Computed values

Formula	System	Method	Remark	Result
amorphous SiO2 with 4.1 Si-CH3 per nm²	etch step (*O)3Si(CH3) + HF(g) + HF(g) → (*O)3SiF + CH4(g) + HF(g) (HF replacing CH3, with a second HF as the proton's relay), at the Si that starts bonded to O at 1.62, O at 1.64, O at 1.67 and C at 1.85 Å, whose 1.85 Å bond breaks, 1.45 nm² cell	HSE06-D3(BJ)//r2SCAN+rVV10 with a ωB97M-V cluster correction	not checked against measurements; one patch of a glass that a learned potential made; one site of one small amorphous model	co-adsorption energy of both molecules before reaction (negative if bound) -0.83 eV
hydrogen-passivated Si(100)-2×1 surface with one hydrogen atom on each dimer atom	etch step (*Si)2(*SiH)SnF + HF(g) + H2O(g) → (*Si)2SnF2 + *SiH2 + H2O(g) (HF breaking the Sn-Si dimer bond, with H2O as the proton's relay; Sn in place of the reacting Si atom), simulation cell of 1.18 nm²	RPBE//r2SCAN+rVV10	not checked against measurements	co-adsorption energy of both molecules before reaction (negative if bound) -0.50 eV; reaction energy (from the separated reactants to the separated products) -0.07 eV; reaction energy (from the separated reactants to the adsorbed products, before desorption) -0.10 eV; desorption energy of the gaseous product 0.03 eV
amorphous Si3N4 with 4.3 NH2 and 4.3 NH per nm²	etch step (*N)3SiF + HF(g) + H2O(g) → (*N)2SiF2 + *NH + H2O(g) (HF breaking the Si-N back bond, with H2O as the proton's relay), initial bond lengths at one Si site: Si–F 1.59 Å, Si–N 1.73, 1.76, 1.78 Å, cell area 1.16 nm²	rev-vdW-DF2//r2SCAN+rVV10	not checked against measurements; one patch of a glass that a learned potential made; one site of one small amorphous model; the surface is metastable, as it has a lower form	co-adsorption energy of both molecules before reaction (negative if bound) -1.45 eV; reaction energy (from the separated reactants to the separated products, at the best site found) -1.86 eV